Calculated properties

Crystal, System, Functional, Remark, Result
pristine W(110), "reaction HfCp2Cl2 → HfC10H8Cl* + H* + H* + Cl* (in which further bonds part too; HfCp2Cl2 = dichlorobis(cyclopentadienyl)hafnium), 10 Pa gas pressure, 1.13 nm² cell", transition-state theory on rev-vdW-DF2//r2SCAN+rVV10, this method missed its lab check on sticking probabilities; other bonds change too; the adsorbed molecule has a nearly broken bond; the saddle covers only part of the step; the saddle may be that of another motion; with estimated vibrations, "activation energy of the reaction from the adsorbed state, from the local Arrhenius slope at 250 °C 0.06 eV; log10 of the rate constant from the adsorbed state in s⁻¹ at 250 °C 12.5"
pristine Ru(0001), "reaction Ru(EtCp)(NC4H4) → Ru(EtCp)* + NC4H4* (Ru(EtCp)(NC4H4) = (ethylcyclopentadienyl)(pyrrolyl)ruthenium) at a full inhibitor layer of acetylacetone (enol) (bound by Hacac → C5H7O2* + ½ H2; 2.5 per nm²), less one molecule per cell,, 10 Pa gas pressure, 1.57 nm² cell", transition-state theory on rev-vdW-DF2//r2SCAN+rVV10, "not checked against measurements; the inhibitors move aside, over an unknown barrier; with estimated vibrations", "activation energy of the reaction from the adsorbed state, from the local Arrhenius slope at 250 °C 0.40 eV; log10 of the rate constant from the adsorbed state in s⁻¹ at 250 °C 9.2; common logarithm of the rate coefficient for the reverse process (per second) at 250 °C 7.8; lg(r_f / s⁻¹) per site, reverse reaction excluded, T = 250 °C 4.2"
a-Al₂O₃ slab with 7.2 surface OH per nm², "reaction [C6H13S]* + MoCl5 → Cl* + [C6H13S]MoCl4 at a full inhibitor layer of hexanethiol (bound by HexSH + OH* → C6H13S* + H2O; 4.5 per nm²), 10 Pa gas pressure, 1.11 nm² cell", transition-state theory on optB88-vdW//r2SCAN+rVV10, "not checked against measurements; from a constrained structure, not a true saddle; one patch of a glass that a learned potential made; the slab has a lower form; the top may be a constrained point on the way into the layer; with estimated vibrations", "activation energy of the reaction from the adsorbed state, from the local Arrhenius slope at 400 °C 0.78 eV; log10 of the rate constant from the adsorbed state in s⁻¹ at 400 °C 4.5; base-10 logarithm of the reactive sticking coefficient, 400 °C -7.8"
a-SiO₂ slab with 4.1 surface OH per nm², "reaction O-H* + SiH(NMe2)3 → O-SiH(NMe2)2* + HNMe2 (SiH(NMe2)3 = tris(dimethylamino)silane), 10 Pa gas pressure, 1.45 nm² cell", transition-state theory on optB88-vdW//r2SCAN+rVV10, r2SCAN+rVV10 missed its lab check on sticking probabilities; one patch of a glass that a learned potential made; the slab has a lower form, "activation energy of the reaction from the adsorbed state, from the local Arrhenius slope at 250 °C 0.74 eV; log10 of the rate constant from the adsorbed state in s⁻¹ at 250 °C 5.2; common logarithm of the rate coefficient for the reverse process (per second) at 250 °C 3.3; base-10 logarithm of the reactive sticking coefficient, 250 °C -1.2"
amorphous Si₃N₄ surface with 4.3 NH₂ nm⁻² and 4.3 NH nm⁻², "reaction N-H* + RuCp2 → N-Ru(C5H5)* + CpH (RuCp2 = bis(cyclopentadienyl)ruthenium), 10 Pa gas pressure, 1.16 nm² cell", transition-state theory on ωB97M-V//r2SCAN+rVV10, r2SCAN+rVV10 missed its lab check on sticking probabilities; its edge-sharing tetrahedra may be unusually reactive; one patch of a glass that a learned potential made; the slab has a lower form, "activation energy of the reaction from the adsorbed state, from the local Arrhenius slope at 250 °C 2.89 eV; log10 of the rate constant from the adsorbed state in s⁻¹ at 250 °C -15.8; common logarithm of the rate coefficient for the reverse process (per second) at 250 °C 5.7; base-10 logarithm of the reactive sticking coefficient, 250 °C -24.8"
bare TiN(100) surface, "reaction [C4H10O3P]* + Mo(cht)(CO)3 → [C4H10O3P]Mo(cht)(CO)2* + CO (Mo(cht)(CO)3 = tricarbonyl(cycloheptatriene)molybdenum) at a full inhibitor layer of butylphosphonic acid (bound by BuPO3H2 → PC4H10O3* + ½ H2; 5.6 per nm²), less one molecule per cell,, 10 Pa gas pressure, 1.78 nm² cell", transition-state theory on r2SCAN+rVV10, not checked against measurements; a higher saddle may lie on the way; a spectator ligand has slipped on or left its metal; its electronic state is in doubt; with estimated vibrations, "activation energy of the reaction from the adsorbed state, from the local Arrhenius slope at 250 °C 3.31 eV; log10 of the attempt frequency for reaction from the adsorbed state in s⁻¹ at 250 °C 10.8; log10 of the rate constant from the adsorbed state in s⁻¹ at 250 °C -21.1"
bare Cu(111), "reaction Hf(OtBu)4 → C16H35HfO4* + H* (by C-H scission; Hf(OtBu)4 = tetrakis(tert-butoxo)hafnium) at a full inhibitor layer of 3-hexyne (bound by hexyne → C6H9* + ½ H2; 2.7 per nm²), 1.48 nm² cell, gas at 10 Pa", transition-state theory on r2SCAN+rVV10, "not checked against measurements; the inhibitors move aside, over an unknown barrier; with estimated vibrations", "activation energy of the reaction from the adsorbed state, from the local Arrhenius slope at 250 °C 2.32 eV; log10 of the attempt frequency for reaction from the adsorbed state in s⁻¹ at 250 °C 11.6; log10 of the rate constant from the adsorbed state in s⁻¹ at 250 °C -10.8; common logarithm of the rate coefficient for the reverse process (per second) at 250 °C 4.0; base-10 logarithm of the reactive sticking coefficient, 250 °C -22.6"
pristine Mo(110), "reaction [C4H9S]* + HfCl4 → Cl* + [C4H9S]HfCl3* at a full inhibitor layer of butanethiol (bound by BuSH → C4H9S* + ½ H2; 5.9 per nm²), less one molecule per cell,, 10 Pa gas pressure, 1.54 nm² cell", transition-state theory on rev-vdW-DF2//r2SCAN+rVV10, "not checked against measurements; from a constrained structure, not a true saddle; the top may be a constrained point on the way into the layer; with estimated vibrations", "activation energy of the reaction from the adsorbed state, from the local Arrhenius slope at 250 °C 1.90 eV; log10 of the rate constant from the adsorbed state in s⁻¹ at 250 °C -5.5; common logarithm of the rate coefficient for the reverse process (per second) at 250 °C -10.2; base-10 logarithm of the reactive sticking coefficient, 250 °C -19.3"
"amorphous HfO2 with 6.7 OH per nm², carrying the product of MoCl5 → MoCl4* + Cl*", "reaction MoCl4* + H2 → MoHCl3* + HCl, 1.19 nm² cell, gas at 10 Pa", transition-state theory on optB88-vdW//r2SCAN+rVV10, not checked against measurements; one patch of a glass that a learned potential made, "activation energy of the reaction from the adsorbed state, from the local Arrhenius slope at 250 °C 1.10 eV; log10 of the rate constant from the adsorbed state in s⁻¹ at 250 °C 0.0; common logarithm of the rate coefficient for the reverse process (per second) at 250 °C 10.7; Arrhenius desorption energy E_des of the gaseous product, T = 250 °C 0.45 eV; log10(k_des/s⁻¹) of the gaseous product at 250 °C 10.8; base-10 logarithm of the reactive sticking coefficient, 250 °C -13.7"
a-InGaZnO₄ slab with 6.9 surface OH per nm², "reaction [C4H9S]* + HfCl4 → Cl* + [C4H9S]HfCl3 at a full inhibitor layer of butanethiol (bound by BuSH + OH* → C4H9S* + H2O; 5.2 per nm²), 10 Pa gas pressure, 1.16 nm² cell", transition-state theory on rev-vdW-DF2//r2SCAN+rVV10, "not checked against measurements; from a constrained structure, not a true saddle; one patch of a glass that a learned potential made; the slab has a lower form; with estimated vibrations", "activation energy of the reaction from the adsorbed state, from the local Arrhenius slope at 250 °C 0.26 eV; log10 of the rate constant from the adsorbed state in s⁻¹ at 250 °C 10.6; base-10 logarithm of the reactive sticking coefficient, 250 °C -6.6"
amorphous TiO2 with 4.1 OH per nm², "reaction OH* + EtOH → OEt* + H2O (EtOH = ethanol), 1.46 nm² cell, gas at 10 Pa", transition-state theory on HSE06-D3(BJ)//r2SCAN+rVV10, r2SCAN+rVV10 missed its lab check on sticking probabilities; a lower path may exist; one patch of a glass that a learned potential made; the saddle may be that of another motion, "activation energy of the reaction from the adsorbed state, from the local Arrhenius slope at 250 °C 0.67 eV; log10 of the rate constant from the adsorbed state in s⁻¹ at 250 °C 7.5; common logarithm of the rate coefficient for the reverse process (per second) at 250 °C 12.7; base-10 logarithm of the reactive sticking coefficient, 250 °C -1.9"
pristine Pt(111), "reaction [C5H6O2]H* + HfCl4 → [C5H6O2]HfCl3* + HCl at a full inhibitor layer of acetylacetone (enol) (bound by Hacac → C5H7O2* + ½ H2; 2.4 per nm²), 10 Pa gas pressure, 1.67 nm² cell", transition-state theory on rev-vdW-DF2//r2SCAN+rVV10, not checked against measurements; with estimated vibrations, "activation energy of the reaction from the adsorbed state, from the local Arrhenius slope at 250 °C 0.66 eV; log10 of the rate constant from the adsorbed state in s⁻¹ at 250 °C 6.8; base-10 logarithm of the reactive sticking coefficient, 250 °C -3.1"